Computed values

Q: What does HSE give for the neutral Sc vacancy (VSc) (site 1 of 3) in Sc5Y3N8 [C2/m, monoclinic] (32-atom simulation cell)?
A: The computed largest energy gap near the Fermi level is 0.555 eV, the computed energy gap between occupied and unoccupied states is 0.000 eV, the cell spin magnetic moment is 3 μ_B and the largest local spin magnetic moment μ_spin is 0.423 μ_B.

Task: estimate the HSE result for Ag substituting for Ir in Sr4IrO6 [R-3c] (1 in 4).
Answer: computed largest energy gap near the Fermi level 1.542 eV, computed energy gap between occupied and unoccupied states 0.090 eV, cell spin magnetic moment 6 μ_B and largest local spin magnetic moment μ_spin 1.115 μ_B